Simulation summary

We ran RPBE on the (110) surface of γ-CuBr (F-43m) (15.8 Å film) (remark: doubtful: it includes the strain energy of another functional's geometry) and found that its specific surface energy is -0.14 J/m2.
We ran DFT (r2SCAN) on the (11-20) face of Na3As-type lithium phosphide (8.5 Å film) (remark: doubtful: it includes the strain energy of another functional's geometry) and found that its specific surface energy is 0.75 J/m2.
When a freestanding sheet of monoclinic Hf2 S10 Ti2 Zr1 (C2, #5) (2 layers) is calculated with PBE+D3(BJ) (remark: doubtful), the electron effective mass is 0.51 mₑ.
We ran DFT (r2SCAN) on rhombohedral S2 Tl1 Y1 (R-3m, #166) and found that its calculated largest energy gap near the Fermi level is 1.782 eV and its calculated HOMO-LUMO gap is 1.782 eV.
When orthorhombic Al1 As3 B1 In1 (Imm2, #44) is calculated with hybrid DFT (HSE06), the calculated band gap is 0.95 eV.
When the (11-20) surface of rhombohedral Sb (R-3m) (8.8 Å film) is calculated with optB88-vdW (remark: doubtful), the density of states within about 0.2 eV of the Fermi energy is 0.181 states/eV per atom.
We ran HSEsol on the (100) face of rutile titanium dioxide (P4<sub>2</sub>/mnm, #136) (4.6 Å film) and found that its calculated minimum direct band gap is 4.911 eV. When bulk TiO2 (rutile, P42/mnm) is measured, the smallest direct gap is 3.2 eV.
When monoclinic Mo3 Re1 S4 Se4 (Pm, #6) is calculated with DFT-LDA, the density of states within about 0.4 eV of the Fermi energy is 0.241 states/eV per atom.
When a freestanding sheet of rhombohedral Bi1 Sb1 Se3 (R3m, #160) (3 layers) is calculated with rev-vdW-DF2, the calculated band gap is 0.25 eV.
We ran DFT (r2SCAN) on the point defect P<sub>Se</sub> (site 1 of 2) in orthorhombic ordered PbS<sub>0.2</sub>Se<sub>0.8</sub> (Immm, #71) (25% P) and found that its cell length a is 4.260 Å, its unit-cell parameter b is 6.030 Å, its lattice constant c is 21.66 Å, its mean dopant-site bond length (CN = 6) is 2.945 Å and its relative change in volume per atom is -3.841 %.
When the point defect Sn<sub>Ga</sub> (site 2 of 3) in rhombohedral ordered In<sub>0.25</sub>Ga<sub>0.75</sub>Sb (R3m, #160) (1 in 12) is calculated with DFT (PBE) (remark: doubtful: it includes the strain energy of another functional's geometry), the substitution energy E<sub>sub</sub> is 0.47 eV.
We ran DFT (r2SCAN) on the (010) surface of Mo2NiB2 (Immm) (6.7 Å film) (remark: doubtful: it includes the strain energy of another functional's geometry) and found that its specific surface energy is 3.17 J/m2.
When the (110) surface of MnPdNiAl (P4mm) (8.3 Å film) is calculated with DFT (PBE), the density of states within about 0.2 eV of the Fermi energy is 0.470 states/eV per atom, the near-E<sub>F</sub> spin polarization is -8.12 % and the highest spin moment of any atom is 3.875 Bohr magnetons.
When orthorhombic Ag1 Br2 Cl3 Li1 Na3 (Imm2, #44) is calculated with PET-MAD-S 1.6 (machine-learned potential), the polycrystalline transverse sound velocity is 2.088 km s⁻¹ and the θ<sub>D</sub>^el is 245.7 K.
We ran DFT (r2SCAN) on a (101) slab of CuO (cupric oxide) (about 8 Å thick, with Se for the outermost O) (remark: doubtful) and found that its work function is 5.10 eV.
When In2Al2GaAs5 (C2) is calculated with DFT (PBEsol), the mean atomic volume is 24.8 Å^3/atom.